Computed values

compound & space group & system & functional & remark & result \\
\hline
gas-phase reaction MoOF4 + Si(CH3)(OSiH3)3 → Mo(OSi(OSiH3)3)(CH3)F4 & - & second reactant: a molecular model of a methyl; surface modeled: a low-k organosilicate & PW6B95-D3(BJ)//ωB97X-D3(BJ) & not checked against measurements & reaction enthalpy at 298 K 6.9 kJ/mol \\
triclinic RuP$_{3}$ & P$\bar{1}$, no. 2 & - & rev-vdW-DF2 & - & highest phonon frequency, without LO-TO splitting 512 cm-1; zero-point energy 0.058 eV/atom; vibrational entropy at 298 K per mole of formula units 76.2 J/(mol K) \\
interstitial B at the metastable form of the coincidence interface of IrAl(110) with O-terminated α-quartz SiO2(0001) & - & one solute atom per 1.27 nm², matched at 10:6 surface cells, rotated by 0°, SiO2 strained by 1.4% and -0.6% & PBEsol & the same calculation in r2SCAN missed its lab check; an idealized interface, with no sites tried inside the SiO2; the partner has distorted; the clean interface may be only metastable; the conductor would break within itself first; the fracture surfaces are metastable; the bare oxygen-rich face may have a lower form & Rice-Wang change in the work of separation per solute atom (negative if embrittling) (solute on the IrAl fracture surface) 0.25 eV \\
model SiOCH: methylated a-SiO$_{2}$, 2.8 Si-CH$_{3}$ nm⁻², 1.4 OH nm⁻² & - & reaction O-H* + CoCp2 → O-Co(C5H5)* + CpH (CoCp2 = bis(cyclopentadienyl)cobalt) at a full inhibitor layer of acetic acid (bound by AcOH + OH* → C2H3O2* + H2O; 0.7 per nm²), surface cell area 1.45 nm² & optB88-vdW//r2SCAN+rVV10 & not checked against measurements; one patch of a glass that a learned potential made; the slab may have a lower form & reaction energy (from the separated reactants to the adsorbed products) -0.01 eV; reaction energy (from the separated reactants to the separated products) 1.23 eV \\
amorphous Si$_{3}$N$_{4}$, surface groups: 4.3 NH$_{2}$/nm² + 4.3 NH/nm² & - & reaction [C2H3O2]* + RuCpEt(CO)2 → [C2H3O2]Ru(C5H5)Et(CO)* + CO (RuCpEt(CO)2 = dicarbonyl(cyclopentadienyl)(ethyl)ruthenium) at a full inhibitor layer of acetic acid (bound by AcOH + NH2* → C2H3O2* + NH3; 4.3 per nm²), surface cell area 1.16 nm² & optB88-vdW//r2SCAN+rVV10 & not checked against measurements; its edge-sharing tetrahedra may be unusually reactive; one patch of a glass that a learned potential made; the slab has a lower form & reaction energy (from the separated reactants to the adsorbed products) 0.81 eV \\
diamond-cubic Ge & - & substitutional In atom, ground-state configuration in each charge state & HSE06 & - & change in formation energy at a hydrostatic volume change of -1.5% (charge -1, Fermi level at the valence band top) 79 meV; change in formation energy at a hydrostatic volume change of +1.5% (charge -1, Fermi level at the valence band top) -78 meV; change in formation energy at -2% biaxial strain in the (001) plane (charge -1, Fermi level at the valence band top) 34 meV; change in formation energy at +2% biaxial strain in the (001) plane (charge -1, Fermi level at the valence band top) -316 meV; change in formation energy at -1% strain under uniaxial stress along [110] (charge -1, Fermi level at the valence band top) -35 meV; change in formation energy at +1% strain under uniaxial stress along [110] (charge -1, Fermi level at the valence band top) -77 meV \\
fcc Cu(111) / ≈10 Å melt-quenched a-Ti$_{2}$ON / fcc Cu(111) & - & lowest-energy of 3 small models, layers bottom-up, close-packed directions parallel, leads aligned & PBEsol + Landauer transport & the same calculation in r2SCAN missed its lab check on sharp joins of pure metals; a learned potential made the glass; its magnetic state is unsure & specific resistance of one spin channel alone (spin up) 6.79 fΩ m²; specific resistance of one spin channel alone (spin down) 6.79 fΩ m² \\
gas-phase dissociative electron attachment e⁻ + Ti(NH2)2(NMe2) → Ti(NH2)2⁻ + NMe2 & - & - & r2SCAN-D4//ωB97X-D3(BJ) & not checked against measurements & thermochemical threshold energy at 0 K 3.24 eV \\
tetragonal CdTi$_{2}$ & I4/mmm, no. 139 & r2SCAN-relaxed structure & PBEsol + Boltzmann transport with a constant mean free path & the same calculation in r2SCAN missed its lab check & apparent carrier density from the size of the mean Hall coefficient at 295 K 2.29 ×10²² cm⁻³; Hall mobility at 295 K per nm of mean free path 1.52 cm²/(V s) \\
bare W(110) versus amorphous Si$_{3}$N$_{4}$ with 4.3 NH$_{2}$ and 4.3 NH per nm² & - & initial uptake of tetrakis(dimethylamido)hafnium after the inhibitor butyl(dimethylamino)dimethylsilane (100 Pa; a layer with a one-molecule gap in each cell wherever it stays), precursor pressure of 10 Pa & transition-state theory on r2SCAN+rVV10 (no better than guessing on published processes) & this method missed its lab check on sticking probabilities; first steps on ideal surfaces, not a film's selectivity; one patch of a glass that a learned potential made; the limits are for a further step that takes 1 s or no time; the slab has a lower form; this approach missed its lab check on selectivity; uptake on W(110) is rough & lower limit of log10 of the uptake rate on W(110) over that on Si3N4 (250 °C) -4.5; lower limit of log10 of the uptake rate on W(110) over that on Si3N4 (350 °C) -5.0; upper limit of log10 of the uptake rate on W(110) over that on Si3N4 (250 °C) -2.5; upper limit of log10 of the uptake rate on W(110) over that on Si3N4 (350 °C) -2.1 \\
amorphous InGaZnO$_{4}$ with a low mass density of 4.75 g cm⁻³ & - & O atom (of a hydroxyl; neighbours Zn at 1.95 Å (which has 3 O), In at 2.13 Å (4 O); H at 0.974 Å; 0.97 Å from the defect) at an O vacancy holding two H (charge +2; as one H on metal and a hydroxyl; the missing O was bonded to 2 In and 1 Ga; nearest metals Ga at 1.7 Å, In at 2.0 Å, In at 2.3 Å, In at 3.6 Å and Zn at 4.6 Å) & HSE06 on r2SCAN geometries & such values missed their lab check; a learned potential made the glass & quadrupole coupling C_Q of ¹⁷O 7.14 MHz; field-gradient asymmetry η 0.54 \\
PtAl2 & Fm-3m & fluorite-type structure, in tension along [100], other stresses relaxed & r2SCAN & this method missed its lab check; in r2SCAN an instability sets in before the peak & ideal tensile strength (first peak of the true stress) 39.0 GPa; ratio of the ideal strength to the Young's modulus 0.390 \\
Σ7 (321)[-111] symmetric tilt grain boundary in bcc Mo & - & bicrystal model of 30 sites under tension normal to the boundary plane, in-plane strain held at zero, 0 K, min. width 2.7 Å, boundary-to-boundary distance 13 Å, 450 eV basis cutoff & r2SCAN & - & mean lateral stress (at the highest normal stress, tension positive) 14.8 GPa; shear stress on the boundary plane (at the highest normal stress) 0.0 GPa \\
non-crystalline Al$_{2}$O$_{3}$ with 7.2 surface OH groups per square nanometer & - & tetrakis(dimethylamido)hafnium adsorbed on a full inhibitor layer of (dimethylamino)trimethylsilane (bound by SiMe3(NMe2) + H* → SiC3H9* + C2H7N; 2.7 per nm²), less one molecule per cell,, surface cell area 1.11 nm², p = 10 Pa & transition-state theory on HSE06-D3(BJ)//r2SCAN+rVV10 & not checked against measurements; one patch of a glass that a learned potential made; the slab has a lower form; with estimated vibrations & log10 of the equilibrium fractional coverage by the intact molecule, ignoring reactions (250 °C) -5.1 \\
diamond cubic Si & Fd-3m & Re on Si's site, charge 0, spin 1/2, about D2d symmetry, nucleus: Re with 4 Si at 2.37 Å, part of the defect and with the most spin & r2SCAN on HSE06 geometries & transition-metal guests' couplings missed their lab check; a mean over unlike nuclei or directions; the orbital term is left out, and may be large & isotropic ¹⁸⁷Re hyperfine coupling a 547 MHz; axial ¹⁸⁷Re hyperfine coupling b (A∥ = a + 2b) -40.2 MHz \\
wurtzite BeO & P6$_{3}$mc, no. 186 & substitutional Si impurity at the Be site, direction-averaged value for charge-neutral defects & r2SCAN + T-matrix and Boltzmann transport & this method missed its lab check & lattice thermal conductivity at 300 K (1e17 defects/cm³) 353 W/(m K); lattice thermal conductivity at 300 K (1e18 defects/cm³) 345 W/(m K); lattice thermal conductivity at 300 K (1e19 defects/cm³) 287 W/(m K); lattice thermal conductivity at 300 K (1e20 defects/cm³) 125 W/(m K); lattice thermal conductivity at 300 K (1e21 defects/cm³) 29.5 W/(m K) \\